DFT results

Experiment gives AlAs (F-43m) a density of 3.7 g/cm³ and a cohesive energy of 178 kcal/mol. Calculations on wurtzite AlAs (P63mc) with r2SCAN+rVV10 yield a ρ of 3.72 g/cc, a formation energy with respect to competing phases of 6 meV atom⁻¹ and an E_coh per atom of 4.00 eV per atom.
Calculations on Pt3BiSbSe2 (C2/m, no. 12) with r²SCAN yield a ρ of 11.52 g/cc, a formation energy with respect to competing phases of 48 meV atom⁻¹, an E_coh per atom of 4.21 eV per atom and a D(EF) of 0.28 per eV per atom.
Calculations on Zr5CuPb3 (P63/mcm, no. 193) with r²SCAN yield a ρ of 9.64 g/cc, a formation energy with respect to competing phases of -43 meV atom⁻¹, an E_coh per atom of 4.93 eV per atom and a D(EF) of 0.68 per eV per atom.
With r2SCAN+rVV10, we obtain for Sc2N (P-3m1) (no spin) a ρ of 3.58 g/cc, an E_coh per atom of 5.84 eV per atom and a D(EF) of 0.861 per eV per atom.
With r²SCAN, we obtain for Tm4S3 (R-3m, no. 166) a ρ of 8.42 g/cc, a formation energy with respect to competing phases of 23 meV atom⁻¹ and a D(EF) of 0.36 per eV per atom.
With B3LYP, we obtain for GaSn15O32 (Fmmm, no. 69) a ρ of 6.67 g/cc and a formation energy with respect to competing phases of 44 meV atom⁻¹.
Calculations on WMo7 (R-3m, no. 166) with r²SCAN yield a ρ of 11.33 g/cc, a formation energy with respect to competing phases of 1 meV atom⁻¹, an E_coh per atom of 5.92 eV per atom and a D(EF) of 0.49 per eV per atom.
With r2SCAN+rVV10, we obtain for Y2Zr3Ge4 (Pnma, no. 62) a ρ of 6.56 g/cc, a formation energy with respect to competing phases of 9 meV atom⁻¹, an E_coh per atom of 5.76 eV per atom and a D(EF) of 0.57 per eV per atom.